Calculated properties

We ran LAK on PdLa (space group Cmcm) (remark: not checked against measurements) and found that its combined area of the spin-up and spin-down Fermi surfaces is 24.5 Å⁻², its average Fermi velocity is 5.78 ×10⁵ m/s and its g(E_F), electronic density of states per atom at the Fermi level is 0.695 states/(eV atom). We ran DFT-r2SCAN on polar orthorhombic (Pca21) HfO2 with Sb on 18.8% of the cation sites and compensating vacancies on 4.69% of the O sites (stress-free, one quasi-random Hf26Sb6O61 cell, single domain, axis 1 the long one and 3 along the polarization as counted from fluorite) (remark: not checked against measurements) and found that its C44 is 79 GPa, its C55 is 44 GPa and its C66 is 94 GPa.